With r²SCAN+rVV10, we obtain for Fm-3m Al(110) on R3m BaTiO3(11-20) (remark: this method failed a lab check: work of separation) an interfacial work of separation of 1.64 J/m2.
Calculations on a film of KNdS₂ (101̄4) (R3̄m) on InP (110) (F4̄3m) with r²SCAN+rVV10 yield an interfacial work of separation of 0.606 J/m2, a shortest nearest-neighbor distance across the interface of 2.65 angstrom and a potential step due to the interface dipole of -1.34 eV.
Calculations on AgCuInGaTe₄ (space group No. 82) with r2SCAN meta-GGA yield a V/N of 30.5 Å^3/atom.
With r²SCAN+rVV10, we obtain for P21/m PbTi3O7(001) on R-3m RbTmS2(0001) an interfacial work of separation of 0.951 J/m2, a shortest nearest-neighbor distance across the interface of 2.71 angstrom and a potential step due to the interface dipole of 4.73 eV.
With r²SCAN+rVV10 with HSE06 band edges, we obtain for a KNdTe₂ (0001) (R3̄m)/SrWO₄ (112) (I4₁/a) heterostructure (remark: 4f levels left out) a valence band offset ΔE_v (positive if lower in SrWO₄) of 5.60 eV and a conduction band offset ΔE_c (positive if lower in SrWO₄) of 1.24 eV.
Calculations on TiN (100) (Fm3̄m) on top of LiRhO₂ (101̄4) (R3̄m) with r²SCAN+rVV10 with HSE06 band edges (remark: this method failed a lab check: a barrier's change between two metals on one substrate) yield an E_c − E_F at the interface of 0.462 eV and an E_F − E_v at the interface of 2.92 eV.
Calculations on a film of ScAs (100) (Fm3̄m) on Bi (0001) (R3̄m) with r²SCAN+rVV10 yield an interfacial work of separation of 0.568 J/m2, a shortest nearest-neighbor distance across the interface of 3.12 angstrom and a work function of ScAs minus that of Bi of 0.197 eV.
Calculations on Pnma Ni2Ge(001) on F-43m BP(110) with r²SCAN+rVV10 with HSE06 band edges (remark: this method failed a lab check: a barrier's change between two metals on one substrate) yield an E_c − E_F at the interface of 1.27 eV and an E_F − E_v at the interface of 0.685 eV.
Calculations on the Si₁₋ₓGeₓ (x = 0.53125)/Si₁₋ₓGeₓ (x = 0.96875) heterojunction on a (001) Si substrate with HSE06 + SOC yield a conduction band offset ΔE_c (positive if lower in Si₀.₄₆₈₇₅Ge₀.₅₃₁₂₅) of 0.185 eV, a valence band offset ΔE_v (positive if lower in Si₀.₀₃₁₂₅Ge₀.₉₆₈₇₅) of -0.460 eV, a theoretical band gap E_g of Si₀.₄₆₈₇₅Ge₀.₅₃₁₂₅ of 0.758 eV and a theoretical band gap E_g of Si₀.₀₃₁₂₅Ge₀.₉₆₈₇₅ of 0.483 eV.
With r²SCAN+rVV10, we obtain for a film of Pt₂Si (101) (I4/mmm) on LaRu₂ (111) (Fd3̄m) an interfacial work of separation of 2.61 J/m2, a shortest nearest-neighbor distance across the interface of 2.57 angstrom and a work function of Pt₂Si minus that of LaRu₂ of 2.31 eV.
With r²SCAN+rVV10, we obtain for the As (0001)/single-layer PdS₂ junction an unrelaxed W_sep of 0.287 J/m2, a vertical distance between the monolayer and the surface of 3.05 angstrom, a WF of the contact of 4.55 eV and an E_vac(with sheet) − E_vac(without sheet) of -0.0124 eV.
With DD-RSH-CAM with spin-orbit coupling, we obtain for Na₂Cd₃F₈ (space group No. 166) a theoretical smallest vertical gap relative to the band gap E_g, both from DD-RSH-CAM of 0.00 eV.
Calculations on a CdTe (100) (F4̄3m)/Te₂SO₇ (010) (Pmn2₁) heterostructure with r²SCAN+rVV10 with HSE06 band edges yield a valence band offset ΔE_v (positive if lower in Te₂SO₇) of 4.25 eV and a conduction band offset ΔE_c (positive if lower in Te₂SO₇) of 0.716 eV.
Calculations on a film of YVO₄ (100) (I4₁/amd) on Cs₂TeCl₆ (111) (Fm3̄m) with r²SCAN+rVV10 yield an interfacial work of separation of 0.487 J/m2, a shortest nearest-neighbor distance across the interface of 2.89 angstrom and a potential step due to the interface dipole of 1.26 eV.
Calculations on Bi(0001) on Ti2N(110) (anti-rutile structure) with r²SCAN+rVV10 yield an interfacial work of separation of 2.24 J/m2, a metal–substrate work of adhesion W_a (not exceeding 2σ_metal) of 0.622 J/m2, a wetting angle of 0 ° and an interface distance d_int of 1.49 angstrom.
With r²SCAN+rVV10, we obtain for a film of CrB (111) (Cmcm) on BaCu₂S₂ (100) (Pnma), coincidence cell 2 (remark: this method failed a lab check: work of separation) an interfacial work of separation of 2.01 J/m2.